1. GaAlPSb [Cm], (010) surface, 10.2 Å film: HSE06 hybrid DFT calculated direct band gap 1.664 eV
2. CoFeNi6 [No. 225]: r2SCAN meta-GGA bulk modulus 215 GPa
3. MgPt5Sn [No. 123], neutral Mg_Pt center (12-fold site), 28-site supercell, all Δμ = 0 relative to the elemental phases: r2SCAN meta-GGA defect formation enthalpy ΔHf -1.19 eV
4. GeNb5 [No. 65]: DFT (PBEsol) density of states within about 0.4 eV of the Fermi energy 0.862 states/eV per atom
5. TaWMoSe6 [Cm], neutral Se vacancy (site 4 of 6), 27-atom cell, from the pure elements: r2SCAN+rVV10 defect formation enthalpy ΔHf 3.22 eV
6. WTiC2 [P31m], (10-10) surface, 5.9 Å film: DFT (PBEsol) surface energy σ 2.49 J/m2
7. N5TaW4 [No. 8], Mo_W center (site 1 of 2), substituted fraction x = 1/12: r2SCAN+SOC density of states within about 0.4 eV of the Fermi energy 0.463 states/eV per atom
8. Hf4RuZn3(110) slab [No. 123], film thickness 4.6 Å: HSE06 hybrid DFT (remark: doubtful: it includes the strain energy of another functional's geometry) surface energy σ 1.95 J/m2